Simulation summary

At the r2SCAN ΔSCF level, a hafnium-for-aluminum substitution adjacent to a zinc-for-aluminum substitution (HfAl–ZnAl) in alpha-aluminium oxide (charge 0, atom: Zn with 6 O at 1.90 to 2.31 Å, part of the defect) (remark: such values missed their lab check, which had only other elements) shows a core-level Zn 2p binding-energy shift (relative to Zn on Al's site at charge -1) of 0.74 eV, an initial-state part of the Zn 2p shift (relative to Zn on Al's site at charge -1) of 0.86 eV and a final-state (screening) part of the Zn 2p shift (relative to Zn on Al's site at charge -1) of -0.12 eV.
At the RPBE//rev-vdW-DF2 level, Al(N(CH3)2)2Cp adsorbed on Al-terminated D023-ZrAl3(110) (remark: the same calculation in rev-vdW-DF2 missed its lab check on binding energies) shows a harmonic free energy of adsorption at 10 Pa (200 °C) of 0.60 eV, a harmonic free energy of adsorption at 10 Pa (300 °C) of 0.94 eV and a harmonic free energy of adsorption at 10 Pa (400 °C) of 1.28 eV.
According to HSE06, 2% biaxially tensile-strained free-standing ML 2H-MoS2 containing one F_S defect (remark: such sites, shapes and spins missed their lab check) has a net spin moment (charge +1) of 0.0 μB, a distance from the F atom to its nearest neighbour, Mo (charge +1) of 2.21 Å, a Bader charge of the F atom (charge +1) of -0.73 e, a net spin moment (charge 0) of 1 μB, a distance from the F atom to its nearest neighbour, Mo (charge 0) of 2.14 Å and a Bader charge of the F atom (charge 0) of -0.74 e.
According to r2SCAN+rVV10, the reaction O-Sn(NMe2)3* + H2O → O-Sn(NMe2)2(OH)* + HNMe2 (co-reactant's ligand exchange; following O-H* + Sn(NMe2)4 → O-Sn(NMe2)3* + HNMe2; the grafted Sn is bonded to two O of the surface) on hydroxylated monoclinic HfO2(-111) surface with terminal and bridging OH densities of 2.3 and 2.3 nm⁻², respectively (1.31 nm² surface cell) (remark: this method missed its lab check on barriers; a higher saddle may lie on the way; the barrier may be largely the molecule's release from another site) has an activation barrier (from the adsorbed state) of 1.23 eV, a transition-state energy (relative to the separated reactants) of -0.14 eV and a reverse barrier (from the adsorbed products) of 0.73 eV.
At the binary-encounter-Bethe (BEB) theory on G0W0 levels//ωB97X-D3(BJ) level, gaseous MoCpH(CO)2 (name: dicarbonyl(cyclopentadienyl)hydridomolybdenum) (remark: not checked against measurements; a ground state's spin is unsure) shows an electron-impact ionization rate coefficient (Maxwellian electrons, kT = 2 eV) of 1.5e-15 m³/s, an electron-impact ionization rate coefficient (Maxwellian electrons, kT = 3 eV) of 8.3e-15 m³/s, an electron-impact ionization rate coefficient (Maxwellian electrons, kT = 5 eV) of 4.2e-14 m³/s and an electron-impact ionization rate coefficient (Maxwellian electrons, kT = 10 eV) of 1.9e-13 m³/s.
According to r2SCAN+rVV10//rev-vdW-DF2, the decomposition of surface-bound H2O2 to surface-bound OOH and H on Ir(111) with 7.8 coadsorbed CO per nm² (surface cell area 1.03 nm²) (remark: the same calculation in rev-vdW-DF2 missed its lab check on clean surfaces' barriers; the layer rearranges into a higher form than its reference, and a lower one may exist) has an activation barrier from the adsorbed reactant of 0.64 eV.
At the r2SCAN+rVV10 level, the band of the Si-O stretch of O bonded to Hf and Si (mixed with the Hf-O stretch of O bonded to Hf and Si; one mode per cell) at the reacting site after the step Hf-O-H* + HfCl4 → Hf-O-HfCl3* + HCl (earlier: HfCl4 binds at O-H and loses Cl as HCl, then H2O replaces the grafted group's Cl with OH, releasing HCl (three times)) on hydroxylated α-cristobalite SiO2(101) (single silanols, 4.9 OH/nm²) (cell area 1.6 nm²) (remark: the product may have lower forms) shows a share of the named motion in the band of 68 %.
According to r2SCAN+rVV10, perovskite BaTiO3 with 1 Ti replaced by C in a supercell of 8 formula units (fully optimized at 0 GPa, R3m space group) (remark: not checked against measurements; functionals give different forms of the perovskite cell) has an effective coordination number of Ti of 4.7, a largest displacement of Ti from its ideal site of 0.28 Å, a mean bond length of C of 1.291 Å, a shortest bond of C of 1.291 Å, an effective coordination number of C of 3 and a largest displacement of C from its ideal site of 1.09 Å.
According to LAK on r2SCAN geometries, a Ga atom (with a share of the trapped electrons; neighbours O at 1.81, 1.85, 1.87 and 1.94 Å; nearest metal Ga at 2.77 Å; 3.61 Å from the defect) at an O vacancy (charge 0; the missing O was bonded to 3 Ga; nearest metals Ga at 2.1 Å, Ga at 2.1 Å, Ga at 2.3 Å, Ga at 3.0 Å and Ga at 3.2 Å) in a-Ga2O3 (remark: such values missed their lab check; a learned potential made the glass) has a quadrupole coupling C_Q of ⁷¹Ga of 21.4 MHz and a field-gradient asymmetry η of 0.47.
At the HISS level, a tungsten-for-silicon substitution (WSi) in 3C-silicon carbide (F-43m) (spin state with total moment 0 μB for defect charge +2 and 1 μB for defect charge +1) (remark: such values missed their lab check) shows a relaxation energy (charge +2, from the geometry of charge +1) of 0.37 eV, a Huang Rhys factor (charge +2, from the geometry of charge +1) of 4.2, an effective phonon energy (charge +2, along the +2/+1 configuration coordinate) of 81 meV, a relaxation energy (charge +1, from the geometry of charge +2) of 0.37 eV, a Huang Rhys factor (charge +1, from the geometry of charge +2) of 4.2 and an effective phonon energy (charge +1, along the +2/+1 configuration coordinate) of 80 meV.
According to optB88-vdW on rev-vdW-DF2 geometries, an ordered monolayer of the carboxylic acid C5H10O2 (R-COOH → RCOO* + H*, R = butyl, H* on a surface anion) on bare GaN(10-10) (4.06 molecules per nm², 2 per cell) (remark: not checked against measurements) has a reaction energy per molecule (from the uncoated surface and the gas, negative if favourable) of -3.63 eV.
According to r2SCAN, an O atom (bonded to 2 In and 1 Zn; 3.95 Å from the defect) at an O vacancy with one H 3.7 Å away (charge -1; as H on metal; the missing O was bonded to 1 In, 1 Ga and 1 Zn; the metals nearest to the vacant site are In at 2.2 Å, In at 2.6 Å, Ga at 3.3 Å, Zn at 3.6 Å and Ga at 3.8 Å) in a-In–Ga–Zn–O with cation ratio In:Ga:Zn = 2:1:1 (remark: not checked against measurements; a learned potential made the glass; it may ionize in a larger cell; metals trap two of the electrons, and in HSE06 such forms are almost never as stable as charge +1; includes a lasting rearrangement of the glass; without the cell's charged background, about 0.2 eV higher per unit of positive charge; with the core hole its sign may differ) has an initial-state O 1s binding-energy shift (relative to its element's mean in the defect-free film) of -0.20 eV and an initial-state O 1s binding-energy shift (relative to the same atom without the defect) of 0.02 eV.
According to PBE0-D3(BJ)/SMD//B3LYP-D4 with no outer waters, the aqueous complexation reaction [Sn(C3H4N2)(H2O)3]2+ + C3H4N2 = [Sn(C3H4N2)2(H2O)2]2+ + H2O (ligand, in any protonation state: imidazole) (remark: the same calculation in ωB97M-V/SMD missed its lab check; the method's mean absolute error on like measurements is 10.0 log units) has a log10 of the binding constant at 25 °C of 4.0.
At the binary-encounter-Bethe (BEB) theory on G0W0 levels//ωB97X-D3(BJ) level, gaseous TiHF3 (name: trifluorohydridotitanium) (remark: not checked against measurements) shows a total electron-impact ionization cross section at 15 eV of 0.186 Å², a total electron-impact ionization cross section at 20 eV of 1.32 Å², a total electron-impact ionization cross section at 30 eV of 3.49 Å², a total electron-impact ionization cross section at 50 eV of 5.68 Å², a total electron-impact ionization cross section at 70 eV of 6.63 Å² and a total electron-impact ionization cross section at 100 eV of 7.07 Å².
According to rev-vdW-DF2//r2SCAN+rVV10, the reaction Al(OH)* + F* + H2O(g) → Al(OH)2* + HF(g) at a top Al atom (originally bonded to 6 F) on α-AlF3(01-12) at its sixfold site (1.92 nm² cell) (remark: not checked against measurements) has a reaction energy of the ligand's uptake of 0.11 eV.
According to PBEsol ΔSCF on r2SCAN+rVV10 geometries, a surface Ta atom (bonded to 3 N, and to Cl of the adsorbate; level with the adsorbate-free surface's top heavy atom; one of 5 alike) beside reacted HfCl4 (split into Cl2Hf (on Ta) and 2 × Cl (on Ta)) on bare θ-TaN(0001), ending in Ta (θ = 1.12 nm⁻²) (remark: its lab check passed, but had no case like this; the surface is metastable, as it has a lower form; its calibration, in a metal, may not carry over; other products may be lower) has a core-level Ta 4f7/2 binding energy (from the Fermi level, calibrated to one measured line) of 22.71 eV.
According to PBE0-D3(BJ)/SMD//B3LYP-D4 with 12 explicit outer waters, the proton dissociation step [Au(C3H3O4)(H2O)3]^2+ <=> [Au(C3H3O4)(OH)(H2O)2]^+ + H^+ in water (ligand, in any protonation state: malonate) (remark: the same calculation in ωB97M-V/SMD missed its lab check; the method's mean absolute error on like measurements is 2.2 log units; a species may have a lower form) has a pKa at 25 °C of -4.0.
At the r2SCAN+rVV10 level, a C atom (in C2H5O; bonded to 3 H and C) of reacted EtOH (split into C2H5O (on C) and H (on C)) on (2×1)-reconstructed bare diamond(100) surface with unbuckled dimers (θ = 0.99 nm⁻²) (remark: other products may be lower) shows a bond length C-H of 1.09 Å, a bond length C-C of 1.51 Å and a height above the adsorbate-free surface's top heavy atom of 3.5 Å.
According to one-shot HSE06 on r2SCAN+rVV10 orbitals and geometries, a freestanding (111)-oriented Hf0.5Zr0.5O2 thin film 10 cation layers thick, cut from the ferroelectric orthorhombic Pca2_1 phase (P ∥ c, alternating Hf/Zr planes, unpassivated) (remark: not checked against measurements; the k-mesh can miss a band edge) has an electron affinity (from the bulk band edge, polarization's positive face) of 0.29 eV and an electron affinity (from the bulk band edge, polarization's negative face) of 4.26 eV.
At the r2SCAN level, a gold-for-titanium substitution (AuTi) in tetragonal strontium titanium oxide (spin state with total moment 0 μB for defect charge -1 and 1 μB for defect charge -2) (remark: one charge is never the lowest (negative U); depends on the cell's size; may include a distortion of the host itself; this method missed its lab check) shows a transition level above valence band (-1/-2) of 1.93 eV and a transition level below conduction band (-1/-2) of 0.37 eV.
According to r2SCAN, an O atom (bonded to 2 In and 1 Ga; 2.60 Å from the defect) at an O vacancy with one H 2.5 Å away (charge -1; as H on metal; the missing O was bonded to 1 In and 2 Zn; the metals nearest to the vacant site are Zn at 1.2 Å, In at 1.9 Å, Zn at 2.8 Å, Ga at 3.1 Å and Ga at 3.4 Å) in InGaZnO4 (amorphous, low density, 5.24 g/cm³) (remark: such values missed their lab check; a learned potential made the glass; metals trap two of the electrons, and in HSE06 such forms are almost never as stable as charge +1) has a quadrupole coupling C_Q of ¹⁷O of 3.94 MHz and a field-gradient asymmetry η of 0.75.
According to r2SCAN-D4/SMD//B3LYP-D4, the aqueous HO2⁻ etching step that cleaves the Si-O bond of Si(CH3)2(OH)-OSiH3 (low-k organosilicate cluster model) while keeping the O-O bond of HO2⁻ (3 additional explicit water molecules, 1 M etchant, associative mechanism) (remark: this method missed its lab check) has a Gibbs energy of the reactant complex relative to the separated reactants (25 °C) of -8.6 kJ/mol, a Gibbs energy of the first transition state relative to the separated reactants (Si-O forms, 25 °C) of 39.9 kJ/mol, a Gibbs energy of the intermediate relative to the separated reactants (adduct, 25 °C) of 33.2 kJ/mol, a Gibbs energy of the second transition state relative to the separated reactants (Si-O breaks, 25 °C) of 52.0 kJ/mol and a Gibbs energy of the product complex relative to the separated reactants (25 °C) of -0.9 kJ/mol.
At the PBEsol on r2SCAN geometries level, solute Sn atoms in purple gold (AuAl2) (Fm-3m) (chemical-potential range limited by precipitation of the pure elements or by vacancies forming spontaneously, without other compounds as competing phases) (remark: the same calculation in r2SCAN missed its lab check) shows an equilibrium activation energy of diffusion by Al vacancies, from its most stable site (Au-rich) of 1.87 eV and an equilibrium activation energy of diffusion by Al vacancies, from its most stable site (Al-rich) of 2.60 eV.
At the HSE06 at r2SCAN's lattice level, an aluminum-for-scandium substitution adjacent to an oxygen vacancy (AlSc–VO) in cubic scandium(III) oxide (Ia-3) (q = +2, point group C1) (remark: the structure may be metastable in r2SCAN) shows a mean distance from Al to 3 O neighbours (for the defect's Al) of 1.874 Å.
According to r2SCAN on r2SCAN+rVV10 geometries, a free-standing (100) film of 8 cation layers cut from rock salt (Fm-3m) AlN (2×2 cell, with 2 H2O taken up on each face per 32 Å² cell) (remark: the same calculation in r2SCAN+rVV10 missed its lab check; it may have no barrier to the lower form; only metastable) has a surface energy (mean of both faces, relative to the crystal and free H2O at 0 K) of -0.73 J/m² and an energy change from the bare film (per H2O taken up, negative if favorable) of -2.303 eV.
At the DD-r2SCAN level, Ge on Zn's site in zinc-blende ZnS (F-43m) (net spin 0 μB at charge +2 and 1 μB at charge +1) shows a transition level above valence band (+2/+1) of 1.89 eV and a transition level below conduction band (+2/+1) of 2.04 eV.
According to HSE06 on r2SCAN geometries, a Ga atom (neighbours O at 1.83, 1.88, 1.89 and 1.89 Å; nearest metal Ga at 3.10 Å; 1.94 Å from the defect) at an O vacancy (charge +2; the missing O was bonded to 2 In and 1 Ga; nearest metals Ga at 1.9 Å, In at 2.5 Å, In at 2.8 Å, In at 3.2 Å and In at 3.6 Å) in amorphous In-Ga-O with In:Ga = 2:1 (remark: such values missed their lab check; a learned potential made the glass; includes a lasting rearrangement of the glass) has a quadrupole coupling C_Q of ⁷¹Ga of 26.0 MHz and a field-gradient asymmetry η of 0.31.
According to PBE0-D3(BJ)/SMD//B3LYP-D4, F⁻ attack on the germanium model cluster Ge(GeH3)(OH)2-GeH3 with Ge–Ge bond rupture in aqueous solution (2 additional explicit water molecules, 1 M etchant, associative mechanism) (remark: this method missed its lab check; ωB97M-V's barriers for Ge and SiGe are far above those from measured etch rates) has a Gibbs energy barrier at 25 °C (largest rise from the reactants or any minimum reached first) of 103.0 kJ/mol and a log10 of the Eyring rate per bond in s⁻¹ (25 °C, 1 mol/L of etchant) of -5.3.
At the optB88-vdW//rev-vdW-DF2 level, CH3CHO adsorbed on Al/Ru-terminated RuAl(110) (remark: the same calculation in rev-vdW-DF2 missed its lab check on binding energies) shows a harmonic free energy of adsorption at 10 Pa (200 °C) of -0.17 eV, a harmonic free energy of adsorption at 10 Pa (300 °C) of 0.10 eV and a harmonic free energy of adsorption at 10 Pa (400 °C) of 0.37 eV.
At the DD-PBE0 on HSE06 geometries level, a carbon-for-oxygen substitution adjacent to an yttrium-for-zirconium substitution (CO–YZr) in m-zirconium oxide (charge 0, spin 1/2, on the O site with 3 Zr at a mean 2.09 Å, about C1 symmetry, nucleus: Zr with 7 O at 2.04 to 2.28 Å, 3.17 Å from the atom with the most spin) shows a quadrupole coupling eQVzz/h of ⁹¹Zr of -29.8 MHz and a net spin on the atom (in its Voronoi cell) of 0.012 electrons.
At the r2SCAN level, an iron-for-niobium substitution (FeNb) in ferroelectric LN (R3c) (remark: this charge state isn't settled) shows a distance from the Fe atom to its nearest neighbour, O (charge +6) of 1.71 Å, a displacement of the Fe atom from the lattice site (charge +6) of 0.82 Å, a distance from the Fe atom to its nearest neighbour, O (charge -4) of 1.96 Å, a displacement of the Fe atom from the lattice site (charge -4) of 0.08 Å, a distance from the Fe atom to its nearest neighbour, O (charge -5) of 1.95 Å and a displacement of the Fe atom from the lattice site (charge -5) of 0.08 Å.
According to DD-RSH-CAM, a tantalum interstitial defect (Ta_i) in rhombohedral bismuth triselenide (remark: a lower state may be missing; an unsure finite-size correction; a charge may not be stable; this method missed its lab check on levels) has a zero phonon line (hole capture at charge +4) of 0.38 eV and a relaxation energy (hole capture at charge +4) of 0.24 eV.